Calculations on dibarium silicide (Ba2Si) (space group Fm-3m) with HSE yield an ε∞ of 11.14, a lowest optical phonon frequency at Γ of 79 cm^-1 and a wavenumber of the highest vibrational mode at the Brillouin zone center with TO–LO splitting of 200 cm^-1.
Calculations on NaLiRa2F6 (space group Fm-3m) with r²SCAN yield an ε∞ of 2.51.
Calculations on NaYTiO4 (space group Pnma) with r²SCAN yield an ε∞ of 4.44, a lowest optical phonon frequency at Γ of -207 cm^-1 and a wavenumber of the highest vibrational mode at the Brillouin zone center with TO–LO splitting of 730 cm^-1.
With r²SCAN, we obtain for lithium zinc vanadate (LiZnVO4) (space group Cmcm) an ε∞ of 3.71, a lowest optical phonon frequency at Γ of 43 cm^-1, a wavenumber of the highest vibrational mode at the Brillouin zone center with TO–LO splitting of 941 cm^-1, a lowest IR-active phonon frequency of 91 cm^-1 and a static birefringence of 1.21.
In experiments on CuCl (F-43m), the electronic permittivity is 3.57 (square of refractive index). With r²SCAN, we obtain for copper monochloride (CuCl) (space group Fm-3m) an ε∞ of 5.88, a lowest optic-mode frequency ω_opt,min of 43 cm^-1, a wavenumber of the highest vibrational mode at the Brillouin zone center with TO–LO splitting of 153 cm^-1 and a ν(Cu) for oscillation in unison with its own images of 57 cm^-1.
Measurements on CdGeP2 (I-42d) find an electronic permittivity of 9.85 (chalcopyrite). With r²SCAN, we obtain for chalcopyrite cadmium germanium diphosphide (space group I-42d) an ε∞ of 10.75.
With r²SCAN, we obtain for Ba2VN3 (space group Cmce) an ε∞ of 6.46.
With r²SCAN, we obtain for RbLi2AcF6 (space group P4/mmm) an ε∞ of 2.44, a lowest optical phonon frequency at Γ of 72 cm^-1, a wavenumber of the highest vibrational mode at the Brillouin zone center with TO–LO splitting of 538 cm^-1 and an average frequency ω_avg of the polar lattice vibrations of 83 cm^-1.
Calculations on Na5Ca2Al(PO4)4 (space group Cc) with r²SCAN yield an ε∞ of 2.44, a lowest optical phonon frequency at Γ of 43 cm^-1, a wavenumber of the highest vibrational mode at the Brillouin zone center with TO–LO splitting of 1181 cm^-1 and an average frequency ω_avg of the polar lattice vibrations of 109 cm^-1.
Calculations on NaMgCl3 (space group R-3) with GGA-PBEsol yield an ε∞ of 2.75, a lowest optical phonon frequency at Γ of 90 cm^-1, a wavenumber of the highest vibrational mode at the Brillouin zone center with TO–LO splitting of 360 cm^-1 and an average frequency ω_avg of the polar lattice vibrations of 160 cm^-1.
Calculations on BiSbS3 (space group P21/m) with r²SCAN yield an ε∞ of 9.89, a lowest optical phonon frequency at Γ of 35 cm^-1, a wavenumber of the highest vibrational mode at the Brillouin zone center with TO–LO splitting of 325 cm^-1 and an average frequency ω_avg of the polar lattice vibrations of 52 cm^-1.
Calculations on Cs2LaAcO4 (space group P-3m1) with HSE yield an ε∞ of 3.59, a lowest optic-mode frequency ω_opt,min of 28 cm^-1 and a maximum phonon frequency ω_max of 443 cm^-1.
Calculations on antimony selenide bromide (SbSeBr) (space group Pnma) with r²SCAN yield an ε∞ of 8.17.
Calculations on IrSbAs (space group P21/c) with r²SCAN yield an ε∞ of 18.97, a lowest optic-mode frequency ω_opt,min of 91 cm^-1, a wavenumber of the highest vibrational mode at the Brillouin zone center with TO–LO splitting of 291 cm^-1, a largest principal refractive index of 4.55 and a ⟨Z*⟩(Ir) of -5.47 e.
Calculations on calcium fluosilicate (CaSiF6) (space group R-3) with r²SCAN yield an ε∞ of 1.96.
Calculations on NaZnP (space group P4/nmm) with r²SCAN yield an ε∞ of 7.86, a lowest optical phonon frequency at Γ of 117 cm^-1, a wavenumber of the highest vibrational mode at the Brillouin zone center with TO–LO splitting of 321 cm^-1 and a dielectric factor 1/ε∞ − 1/ε0 in the Fröhlich coupling of 0.0634.
Calculations on BiRhSe (space group P213) with r²SCAN yield an ε∞ of 26.94.
With r²SCAN, we obtain for sodium aluminum dioxide (NaAlO2) (space group I-42d) an ε∞ of 2.52, a lowest optical phonon frequency at Γ of 142 cm^-1 and a wavenumber of the highest vibrational mode at the Brillouin zone center with TO–LO splitting of 917 cm^-1.
Calculations on trisodium niobate (Na3NbO4) (space group C2/m) with r²SCAN yield an ε∞ of 3.51, a lowest optic-mode frequency ω_opt,min of -129 cm^-1 and a wavenumber of the highest vibrational mode at the Brillouin zone center with TO–LO splitting of 759 cm^-1.
With r²SCAN, we obtain for sodium lanthanum oxide (NaLaO2) (space group I41/amd) an ε∞ of 3.64, a lowest optical phonon frequency at Γ of 79 cm^-1, a wavenumber of the highest vibrational mode at the Brillouin zone center with TO–LO splitting of 556 cm^-1, a lowest IR-active phonon frequency of 80 cm^-1 and a static birefringence of 1.55.
With r²SCAN, we obtain for WMoO6 (space group P21) an ε∞ of 5.56.
Calculations on strontium metatantalate (SrTa2O6) (space group Pnma) with r²SCAN yield an ε∞ of 4.47, a lowest optical phonon frequency at Γ of 44 cm^-1 and a wavenumber of the highest vibrational mode at the Brillouin zone center with TO–LO splitting of 911 cm^-1.
With r²SCAN, we obtain for LiCd2BrCl4 (space group P3m1) an ε∞ of 3.18.
In experiments on CaTiO3 (Pnma), the electronic permittivity is 6 (square of refractive index). Calculations on CaTiO3 (space group R3c) with r²SCAN yield an ε∞ of 5.22, a lowest optical phonon frequency at Γ of 108 cm^-1, a wavenumber of the highest vibrational mode at the Brillouin zone center with TO–LO splitting of 831 cm^-1, a lowest IR-active phonon frequency of 108 cm^-1 and a static birefringence of 1.12.